Computed values

bixbyite indium oxide (Ia-3), interstitial phosphorus, +5 charge state, excluding phonon scattering by free carriers
functional: HSE06 (partly with r2SCAN force constants) + T-matrix and Boltzmann transport
remark: the same calculation in r2SCAN missed its lab check on dopants that give free carriers; the defect's scattering is probably a little low; rough, as an atom is too loosely held to be harmonic
defect concentration for a 10% reduction in lattice thermal conductivity at 300 K: 3.5e+18 per cm³
defect concentration for a 50% reduction in lattice thermal conductivity at 300 K: 5.8e+19 per cm³

ferroelectric lithium tantalate, antimony-for-tantalum substitution
functional: r²SCAN
remark: this charge state isn't settled
Bader charge of the Sb atom in charge state +2: 3.09 e

Ge(110) with one F on each top Ge atom, etch step (*Ge)(*GeF)2GeF + MeOH(g) → (*Ge)(*GeF)2Ge(OCH3) + HF(g) (MeOH replacing F), simulation cell with a 1.36 nm² cross-section parallel to the surface
functional: r2SCAN+rVV10
ΔZPE of activation from the adsorbed state: -0.02 eV
ZPE correction to the transition-state energy (vs. separated reactants): 0.05 eV
zero-point vibrational energy correction to the adsorption energy before reaction: 0.07 eV
reaction ZPE change, ΔZPE_rxn (separated products minus separated reactants): -0.06 eV

hexagonal boron nitride, magnesium-for-boron substitution paired with interstitial hydrogen, at the measured lattice, charge +1, spin 1/2, about C1 symmetry, nucleus: N with 3 B at 1.44 to 1.46 Å, 2.42 Å from the atom with the most spin
functional: r2SCAN on HSE06 geometries
¹⁴N nuclear quadrupole coupling constant: 0.22 MHz
spin density integrated over the atom's Voronoi cell: 0.047 electrons

bare Ta(110) slab, C atom (bonded to H and 2 C, and to Ta of the surface; one of 2 alike) of intact adsorbed HfCp(NMe2)3, 0.81 nm⁻² coverage
functional: PBEsol ΔSCF on r2SCAN+rVV10 geometries
remark: its lab check passed, but had no case like this; partly dissociated, with a bond stretched by over 18%
C 1s binding energy (referenced to the Fermi level, calibrated to one measured line): 284.76 eV

acid hydrolysis of the Ge–O bond in the GeO2 cluster model Ge(OGeH3)(OH)2-OGeH3 by aqueous H3O⁺, explicit solvation by 3 further H2O, 1 mol dm⁻³ etchant, by an associative mechanism
functional: r2SCAN-D4/SMD//B3LYP-D4
remark: this method missed its lab check; probably too high, as the hydronium must stay beside the bond
G_rel of the reactant complex (RC) at 25 °C, with the infinitely separated reactants set to zero: 13.0 kJ/mol
G_rel of the Ge–O bond-forming, H-transfer transition state TS1 (25 °C, zero at separated reactants): 33.1 kJ/mol
free-energy difference at 25 °C (first intermediate, an adduct, minus separated reactants): 30.7 kJ/mol
ΔG of the second intermediate vs. separated reactants (adduct, 25 °C): 39.1 kJ/mol
G(TS3, Ge-O breaking) − ΣG(isolated reactants) at 25 °C: 41.6 kJ/mol
G(product complex) − G(separated reactants) at 25 °C: 21.7 kJ/mol

wurtzite GaN (P63mc), Ca on Ga's site next to Si on Ga's site, charge 0, C1 symmetry, local vibrational mode: the 3rd highest of 9, mainly a stretch of N-Si
functional: HSE06 at r2SCAN's lattice
remark: may lie within the host's longitudinal optical band
wave number within the harmonic approximation: 772 1/cm

amorphous ternary oxide containing indium and zinc in a mole ratio of 2 to 1, O atom (bonded to 2 In and 2 Zn; 2.90 Å from the defect) at an O vacancy holding two H (charge 0; as two H on metals; the missing O was bonded to 2 In and 2 Zn; nearest metals Zn at 2.1 Å, In at 2.3 Å, In at 2.5 Å, In at 3.0 Å and Zn at 3.3 Å)
functional: r²SCAN
remark: not checked against measurements; a learned potential made the glass; includes a lasting rearrangement of the glass; with the core hole its sign may differ
O 1s binding energy shift without final-state effects, relative to the O average in the defect-free film: -0.08 eV
O 1s binding energy shift in the initial-state approximation, relative to the same atom without the defect: 0.00 eV

reaction Ir(cod)(Cp)* + O* → Ir(Cp)* + cyclo[CH(O)CH2CH2CHCHCH2CH2CH]* on Ir(211), cod: 1,5-cyclooctadiene
functional: harmonic transition-state theory on RPBE//rev-vdW-DF2
remark: an adsorbate's ring lies on the surface, and has nearly left its metal; the saddle is only one stage's, and another may be higher; the barrier may be far too high, as the path may not begin at the reactant's lowest pose; DFT didn't follow the whole path
log10(kf/s⁻¹) at 200 °C, per site at unit coverages: -26.1
log10(kf/s⁻¹) at 300 °C, per site at unit coverages: -19.4
log10(kf/s⁻¹) at 400 °C, per site at unit coverages: -14.7

beryllium-substituted bulk AlN in the graphite-like hexagonal phase (sheets held planar, 18.8% of cations substituted, compensated by removing 6.25% of the nitrogen), no applied stress, one SQS realization with cell contents Al39Be9N45
functional: LDA
remark: not checked against measurements
lattice constant a: 3.251 Å
c-axis lattice constant: 4.042 Å

H interstitial in the interfacial region of amorphous Al2O3 on the (-201) surface of β-Ga2O3, 0.2 Å into the β-Ga2O3 from interface 1, bonded to 1 O at charge +1, bonded to 3 Al at charge -1, Fermi level at the VBM of β-Ga2O3, against H2 molecules
functional: HSE06
remark: one site in one model; includes a wider rearrangement of the stack; not converged with the cell's size; not checked against measurements
E_form(q = +1): -3.11 eV

amorphous indium gallium zinc oxide with an atomic ratio of In:Ga:Zn = 2:1:3, metal with a share of the trapped electrons at an O vacancy (charge 0)
functional: LAK ΔSCF on r2SCAN geometries
remark: not checked against measurements; a learned potential made the glass; some sites may ionize in a larger cell; some sites include a lasting rearrangement of the glass
ΔEB(In 3d) relative to the In average in the defect-free film (mean of the 5 sites coordinated to 5 O): -0.56 eV
Zn 2p BE shift vs. the defect-free film's Zn mean (average of 7 Zn sites): 0.07 eV
Zn 2p BE shift vs. the defect-free film's Zn mean (lowest of 7 Zn sites): -0.19 eV
Zn 2p core-level shift (CLS) from the mean Zn 2p BE of the defect-free film, maximum across the 7 sites that are Zn: 0.58 eV
1σ scatter in ΔEB(Zn 2p) over 7 sites where the atom is Zn: 0.24 eV

hydroxylated monoclinic HfO2(-111), with 2.3 terminal OH and 2.3 bridging OH per nm², Si atom (bonded to 2 C and Cl, and to O of the surface) of intact adsorbed SiMe2Cl2, coverage 0.76 per nm²
functional: r2SCAN ΔSCF on r2SCAN+rVV10 geometries
remark: not checked against measurements; partly dissociated, with a bond stretched by over 18%; at best metastable, as a reacted form is lower
core-level Si 2p3/2 binding-energy shift (relative to Si bonded to 2 C and 2 Cl in gaseous SiMe2Cl2): -0.88 eV
initial-state part of the Si 2p3/2 shift (relative to Si bonded to 2 C and 2 Cl in gaseous SiMe2Cl2): 0.22 eV
final-state (screening) part of the Si 2p3/2 shift (relative to Si bonded to 2 C and 2 Cl in gaseous SiMe2Cl2): -1.10 eV

amorphous ternary oxide containing gallium and zinc in a mole ratio of 2 to 1, O atom (bonded to 1 Ga and 2 Zn at 1.81 to 1.96 Å), non-defective cell, melt-quench realization 5
functional: r²SCAN
remark: such values missed their lab check; a learned potential made the glass
¹⁷O quadrupolar coupling constant C_Q: 5.07 MHz
EFG asymmetry parameter η: 0.76

the reaction Mo(CH2CHCH2)Cp(CO)2* + O* → Mo(CH2CCH2)Cp(CO)2* + OH* on Mo(321) precovered with 10.8 O per nm², 1.67 nm² cell
functional: harmonic transition-state theory on optB88-vdW//rev-vdW-DF2
remark: the same calculation in rev-vdW-DF2 missed its lab check on clean surfaces' barriers; an adsorbed state may be short-lived; it may split as it lands; the barrier may be far too high, as the path may not begin at the reactant's lowest pose; may be too fast, as any rise to the separated fragments isn't counted
log10(kf/s⁻¹) at 200 °C, per site at unit coverages: -21.9
log10(kf/s⁻¹) at 300 °C, per site at unit coverages: -16.4
log10(kf/s⁻¹) at 400 °C, per site at unit coverages: -12.5

Ca/Ta co-substituted Pca2₁ HfO2 (Ca on 6.25% of cation sites, Ta on 12.5% of cation sites), fully relaxed at zero stress, one Hf26Ta4Ca2O64 special quasirandom structure, uniform switching path that exchanges the polar and spacer layers
functional: GGA-PBEsol
remark: the same calculation in r2SCAN+rVV10 missed its lab check; real films switch at far lower fields
homogeneous-switching coercive field from the path's steepest slope, forward: 10.8 MV/cm
Ec (intrinsic, max. path slope, backward): 10.9 MV/cm

single adatom of Sn at a step of type A (square microfacet) on Pt(111)
functional: r2SCAN+rVV10
remark: this method missed its lab check on barriers; the slab's magnetism may be an artefact
upper-terrace surface diffusion activation energy, hop mechanism: 0.201 eV
hop barrier for an adatom attached at the step's foot, moving along the step: 0.471 eV
Ea for step descent by hopping (initial state at the upper step edge): 0.366 eV
Ehrlich–Schwoebel barrier for hopping (step-descent saddle energy minus terrace saddle energy): 0.233 eV
step-edge exchange barrier for downward transport, referenced to the adatom at the upper edge: 0.582 eV
Ehrlich–Schwöbel barrier via atomic exchange (saddle-point energy at the step minus that on the terrace): 0.449 eV

reaction NiCp(NO)* → Ni(Cp)* + NO* on Al-terminated Ni2Al3(10-11)
functional: rev-vdW-DF2
remark: this method puts whole depositions too far uphill
ΔE_rxn (species adsorbed separately): -2.36 eV

the reaction Ni(CO)4* → Ni(CO)3* + CO* on Al/Ni-terminated NiAl(110) precovered with 5.3 CH3 per nm², 0.94 nm² cell
functional: optB88-vdW//rev-vdW-DF2
remark: the same calculation in rev-vdW-DF2 missed its lab check on clean surfaces' barriers; the clean surface was searched harder than the layer; the clean surface's value is doubtful
transition-state energy relative to that on the clean surface, both referenced to the gas phase: 0.14 eV

Si(100)-2×1 saturated with one OH and one H per dimer (OH groups aligned on one side of the row), band of the rock of CH3 bonded to C (mixed with the C-C stretch of CH3 bonded to C; N-C stretch of CH2 bonded to C and N; the 2nd highest in wavenumber of 3 such; one mode per cell) at the reacting site after the step O-H* + Hf(NEtMe)4 → O-Hf(NEtMe)3* + HNEtMe, cell covering 1.2 square nanometres
functional: rev-vdW-DF2
remark: the product may have lower forms
wave number (harmonic): 876 1/cm

bare W(110) slab, surface W atom (bonded to H and 10 W, and to Se of the adsorbate; 0.1 Å above the adsorbate-free surface's top heavy atom) beside reacted H2Se (split into Se (on W) and 2 × H (on W)), 0.88 nm⁻² coverage
functional: r2SCAN ΔSCF on r2SCAN+rVV10 geometries
remark: its lab check passed, but had no case like this; other products may be lower
W 4f7/2 binding energy (referenced to the Fermi level, calibrated to one measured line): 31.41 eV
ΔEB(W 4f7/2) relative to the substrate line: 0.02 eV
W 4f7/2 CLS in the initial-state approximation, relative to the substrate peak: 0.21 eV
final-state component of the W 4f7/2 CLS (referenced to the substrate line): -0.19 eV

amorphous SiOCN with 11% H (modelled as Si40O40N18C10H14), reaction Si-N + CH3OH → Si-OCH3 + H-N of one molecule with one Si-N bond, at one 1.72 Å bond picked for a low transition state, with the attacked Si bonded to 1 O and 3 N, and the leaving N to 1 H and 2 Si at angles of 116° and 116° to the bond, with the molecule beside it, before it reacts
functional: r2SCAN+rVV10
remark: the glass is a bond-switching model
leaving-group distance d(Si–N_lg) at the attacked Si: 1.74 Å
Si···O separation of the attacked centre and the guest molecule's O: 3.61 Å
d(O_molecule–H_transferred): 0.99 Å
distance of the transferred hydrogen atom from the leaving nitrogen atom: 1.79 Å

hydroxylated α-Al2O3(0001) slab carrying 15.3 bridging OH groups per square nanometer of surface, C atom (in a molecule with no bond to the surface; bonded to 2 H and 2 C; one of 2 alike) of intact adsorbed Ru(EtCp)2, 0.73 nm⁻² coverage
functional: r2SCAN+rVV10
interatomic distance between bonded C and H atoms: 1.09 Å
minimum bond distance r_min(C–C): 1.49 Å
d_max(C–C): 1.53 Å
height above the topmost non-hydrogen atom of the adsorbate-free surface: 4.5 Å

vanadium nitride (VN) (Fm-3m), under [110] uniaxial tensile stress
functional: GGA-PBEsol
remark: in r2SCAN the structure is unstable, or nearly so, even before it's strained
true stress at 45% tensile strain: 58.1 GPa
true stress at 47.5% tensile strain: 57.3 GPa

antimony (Sb) (R-3m), brittle cleavage parallel to the (0001) crystallographic plane, A7-structured
functional: r²SCAN
remark: this method missed its lab check; leaves out plastic flow and lattice trapping
lowest mode-I Griffith critical stress intensity KG among all crack-front directions: 0.112 MPa m^0.5
maximum Griffith mode-I fracture toughness over crack-front directions: 0.115 MPa m^0.5

Fe(110) with an adatom, reaction Fe* + 2 HCl(g) + pyridine(g) → FeCl2(py)(g) + H2(g) (py = pyridine) at the added Fe atom (originally bonded to 4 Fe), 1.44 nm² cell
functional: RPBE//r2SCAN+rVV10
remark: not checked against measurements
overall reaction energy per atom removed: -1.21 eV

ZrO2(-111) (monoclinic, fluorinated surface, 18.0 F/nm²), reaction Zr* + 4 F* + 2 Hdmae(g) → Zr vacancy + ZrF2(dmae)2(g) + 2 HF(g) (dmae = 2-dimethylaminoethoxide) at a top Zr atom (originally bonded to 6 F; already out on the surface, 6.4 Å from its lattice site), for a reconstructed variant of the surface, lateral cell area 1.33 nm²
functional: ωB97M-V//r2SCAN+rVV10
remark: r2SCAN+rVV10 missed its lab check on which materials etch; the surface has many rebuilt forms, and lower ones may exist; the surface is metastable, as it has a lower form
overall reaction energy per atom removed: 2.18 eV

the reactant complex of the gas-phase protolysis WO2(CH3O)Cl + CH3OH → WO2(CH3O)2 + HCl, singlet
functional: PBE0-D3(BJ)//ωB97X-D3(BJ)
remark: not checked against measurements
enthalpy at 298 K with respect to the infinitely separated reactants: -49.7 kJ/mol

reaction H2O2 + Ga(OH)2(NHGaF(OH)(H2O))(H2O) → GaF(OH)(OOH)(H2O) + Ga(OH)2(NH2)(H2O) in water, in pure water, 1 M undissociated molecules, continuum solvation only
functional: r2SCAN-D4/SMD//B3LYP-D4
remark: checked against only a few measurements
Gibbs free energy of reaction at 25 °C: 9.6 kJ/mol

gaseous MoCl5(OSiMe3), name: pentachloro(trimethylsiloxo)molybdenum
functional: r2SCAN-D4//ωB97X-D3(BJ)
remark: not checked against measurements; the ion is at best metastable
IE_ad: 9.18 eV

third transition state in the aqueous cleavage of the Si-N bond of Si(OSiH3)2(NH2)-NHSiH3 (a cluster model of silicon oxynitride) by H2F3⁻, 3 further explicit waters, etchant at 1 mol/L, associative path; at this point: Si-F forms
functional: ωB97M-V/SMD//B3LYP-D4
Wiberg bond index (WBI) for the Si-N bond to the departing group: 0.50
net atomic charge of the silicon centre from intrinsic atomic orbitals: 1.86 e
IAO charge on the leaving N: -0.96 e
Wiberg bond order of the Si–F bond being formed: 0.05

the aqueous cleavage of the Si-O bond of SiF3-OSi(OH)3 (a cluster model of SiO2) by HF, 4 further explicit waters, etchant at 1 mol/L, associative path
functional: B3LYP-D4/C-PCM
remark: this method missed its lab check
Gibbs free energy at 25 °C of the upper point relative to the lower point (points taken from the ωB97M-V barrier): 26.6 kJ/mol